{"formula": "(In, Nb) co-doped BaTiO3 perovskite (1 In and 1 Nb on Ti sites per 8 f.u.)", "case": "lowest arrangement found, stress-free, space group Cm, pseudocubic axes a ≤ b ≤ c, single domain at 0 K and fixed strain", "xc": "DFT (LDA)", "remark": "the same calculation in r2SCAN+rVV10 missed its lab check; seems to include a switch that may be irreversible; the cell is polar, so this may be a frozen ferroelectric's response", "large-signal εr (E ∥ b, ±1 MV/cm)": 192, "ΔPb at 1 MV/cm (stiffer polarity) [μC/cm2]": 5.72, "stored energy density U under an electric field of 1 MV/cm in the less polarizable sense along b [J/cm³]": 2.58, "induced polarization ΔP at E = 1 MV/cm in the more polarizable sense of b [μC/cm2]": 28.18, "energy-storage density W at E = 1 MV/cm (E ∥ b, softer polarity) [J/cm³]": 3.06}
{"formula": "anatase TiO2 co-doped with 1 In and 1 Sb on Ti sites per 16 formula units", "case": "lowest arrangement found, stress-free, space group P1, the ideal anatase cell's axes a ≤ b, single domain at 0 K and fixed strain", "xc": "DFT-PBEsol", "remark": "the same calculation in r2SCAN+rVV10 missed its lab check; functionals disagree on whether it's polar; seems to include a switch that may be irreversible; the cell is polar, so this may be a frozen ferroelectric's response", "dielectric constant along a between fields of ±1 MV/cm": 80.1, "electric-field-induced polarisation at 1 MV/cm along the stiffer of the ±a directions [μC/cm2]": 4.82, "dielectric energy density under 1 MV/cm applied in the less polarizable sense along a [J/cm³]": 2.32, "change in a-axis polarization from 0 to 1 MV/cm for the field polarity with the larger response [μC/cm2]": 9.19, "energy stored per unit volume at 1 MV/cm along a, in the more easily polarised sense [J/cm³]": 2.53}
{"formula": "Ca4Zr3O10 (Ruddlesden-Popper)", "case": "(001) film at +2% biaxial strain, space group Pc, the ideal Ruddlesden-Popper cell's axes a ≤ b, single domain at 0 K and fixed strain", "xc": "r2SCAN+rVV10 with PBEsol's Born charges and ε∞", "remark": "not checked against measurements; the Ruddlesden-Popper cell can't hold tilts that may lower it", "effective dielectric constant perpendicular to the film plane over a ±1 MV/cm field range": 22.2, "field-induced polarization perpendicular to the film at 1 MV/cm, for the stiffer field polarity [μC/cm2]": 1.85, "dielectric energy storage density under 1 MV/cm perpendicular to the film for the stiffer field sign [J/cm³]": 0.92}
{"formula": "perovskite superlattice with BaTiO3 and BaZrO3 layered parallel to the (110) plane", "case": "3 and 1 cation planes in turn, stress-free, space group Pmm2, pseudocubic axes a ≤ b, single domain at 0 K and fixed strain", "xc": "DFT (LDA)", "remark": "the same calculation in r2SCAN+rVV10 missed its lab check; the cell is polar, so this may be a frozen ferroelectric's response", "out-of-plane εr between E = ±1 MV/cm": 110, "out-of-plane ΔP at E = 1 MV/cm [μC/cm2]": 9.69, "Wst (1 MV/cm, E ⊥ layers) [J/cm³]": 4.64}
{"formula": "anatase TiO2 co-doped with 1 Sc and 1 Sb on Ti sites per 16 formula units", "case": "lowest arrangement found, stress-free, space group Pm, the ideal anatase cell's axes a ≤ b, single domain at 0 K and fixed strain", "xc": "DFT (LDA)", "remark": "the same calculation in r2SCAN+rVV10 missed its lab check", "dielectric constant along a between fields of ±1 MV/cm": 53.3, "induced dipole moment per unit volume along a at 1 MV/cm [μC/cm2]": 4.63, "stored energy density at 1 MV/cm along a [J/cm³]": 2.27}
{"formula": "anatase TiO2/HfO2 (001) superlattice", "case": "5 and 1 cation planes in turn, stress-free, space group C2, the ideal anatase cell's axes a ≤ b, single domain at 0 K and fixed strain", "xc": "r2SCAN+rVV10 with PBEsol's Born charges and ε∞", "remark": "this method missed its lab check; functionals disagree on whether it's polar", "out-of-plane εr between E = ±1 MV/cm": 23.2, "out-of-plane ΔP at E = 1 MV/cm [μC/cm2]": 1.97, "Wst (1 MV/cm, E ⊥ layers) [J/cm³]": 0.97}
{"formula": "anatase TiO2 with 1 Zn for Ti and 2 interstitial H in 16 formula units", "case": "lowest arrangement found, stress-free, space group P1, the ideal anatase cell's axes a ≤ b, single domain at 0 K and fixed strain", "xc": "r2SCAN+rVV10 with PBEsol's Born charges and ε∞", "remark": "this method missed its lab check", "large-signal εr (E ∥ b, ±1 MV/cm)": 59.9, "ΔPb at 1 MV/cm (stiffer polarity) [μC/cm2]": 5.04, "stored energy density U under an electric field of 1 MV/cm in the less polarizable sense along b [J/cm³]": 2.45, "induced polarization ΔP at E = 1 MV/cm in the more polarizable sense of b [μC/cm2]": 5.38, "energy-storage density W at E = 1 MV/cm (E ∥ b, softer polarity) [J/cm³]": 2.64}
{"formula": "anatase TiO2 co-doped with 1 Y and 1 V on Ti sites per 16 formula units", "case": "lowest arrangement found, stress-free, space group P1, the ideal anatase cell's axes a ≤ b, single domain at 0 K and fixed strain", "xc": "r2SCAN+rVV10 with PBEsol's Born charges and ε∞", "remark": "this method missed its lab check; seems to include a switch that may be irreversible; the cell is polar, so this may be a frozen ferroelectric's response", "large-signal εr (E ∥ b, ±1 MV/cm)": 79.9, "ΔPb at 1 MV/cm (stiffer polarity) [μC/cm2]": 4.48, "stored energy density U under an electric field of 1 MV/cm in the less polarizable sense along b [J/cm³]": 2.19, "induced polarization ΔP at E = 1 MV/cm in the more polarizable sense of b [μC/cm2]": 9.50, "energy-storage density W at E = 1 MV/cm (E ∥ b, softer polarity) [J/cm³]": 2.63}